Calculated properties

Crystal, Space group, Case, Theory, Remark, Result
MnS2O6F2, P-3, "neutral fluorine vacancy, supercell of 33 atoms", r2SCAN+rVV10, -, average displacement of first-nearest-neighbor atoms away from the defect site -0.134 Å; maximum change in position of a host atom 0.134 Å
Sr3MgCu3, P2_1/m, -, r2SCAN, -, lattice constant a 4.381 Å; b 14.91 Å; c 6.189 Å
ScPt5Pd2, I4/mmm, -, r2SCAN, -, lattice constant a 3.948 Å; c 15.86 Å
Ag3Sn, I4/mmm, "neutral tin vacancy, 32-atom cell, Ag-rich growth conditions", HSE06, doubtful: it includes the strain energy of another functional's geometry, formation enthalpy 0.7 eV
NiGaO3, R-3, -, r2SCAN, -, GH 96.71 GPa; Young's modulus E in the Hill approximation 253.1 GPa; maximum spin magnetic moment on a single atom 0.883 Bohr magnetons; VRH Poisson's ratio 0.309; polycrystalline longitudinal sound velocity 7.480 km/s; polycrystalline transverse sound velocity 3.936 km/s
(11-20) Ti2NAs surface, R3m, slab thickness = 7.8 Å, PBEsol, -, surface energy per unit area 2.1 J/m²
CmCl3, P63/m, "(0001) surface, 6.2 Å film", HSE06, -, IP 7.6 eV
(100) Mg2LaInSi surface, I4mm, slab thickness = 4.4 Å, mBEEF, -, WF 3.4 eV
(11-20) HfTiNbN3 surface, P3m1, slab thickness = 7.7 Å, HSE06, -, calculated bandgap 0.0 eV
(110) Fe2PtPdNi2 surface, P4/mmm, slab thickness = 3.7 Å, r2SCAN+rVV10, doubtful, spin polarisation of the electronic states near the Fermi level -49.75 %
Hf4SSe6Te, Cm, "neutral hafnium vacancy (next to 2 S, 2 Se and 2 Te), 36-atom simulation cell, with respect to the elemental phases", rVV10, -, formation enthalpy 5.3 eV
(001) Ir2NiGe4 surface, C2/m, slab thickness = 11.1 Å, HSE06, doubtful: it includes the strain energy of another functional's geometry, surface energy per unit area 1.5 J/m²
TiSn3S5Se3, P1, "neutral selenium vacancy (site 2 of 3), supercell of 24 atoms", r2SCAN+D3(BJ), -, "near-Fermi-level density of states (DOS, window half-width ≈ 0.4 eV) 0.153 states/eV per atom"
Ag2HgSnSTe3, Cm, "gallium on the mercury site, on 1 of 4 sublattice sites", optB88-vdW, -, calculated energy separation between the highest filled and lowest empty states 0.000 eV
SrPt2Zn3, P6/mmm, "lanthanum on the strontium site, on 1 of 6 sublattice sites", TM, doubtful: it includes the strain energy of another functional's geometry, energy of substitution -0.7 eV
AgCuAl6, Fm-3m, "manganese on the copper site, on 1 of 4 sublattice sites", HSE12, doubtful, spin polarisation of the electronic states near the Fermi level -0.09 %